We ran HSE06-D3(BJ)//r2SCAN+rVV10 on the reaction Zn* + 2 F* + H2O(g) → Zn vacancy + ZnF(OH)(g) + HF(g) at a top Zn atom (originally bonded to 5 F) on ZnF2(110) (cell area 1.65 nm²) (remark: r2SCAN+rVV10 missed its lab check on which materials etch) and found that its overall ΔE per removed atom is 3.87 eV.

We ran HSE06-D3(BJ)//r2SCAN+rVV10 on the reaction Mg* + 2 F* + CH3COOH(g) → Mg vacancy + MgF(CH3COO)(g) + HF(g) at a top Mg atom (originally bonded to 5 F) on MgF2(110) (1.58 nm² cell) (remark: r2SCAN+rVV10 missed its lab check on which materials etch) and found that its overall ΔE per removed atom is 5.45 eV.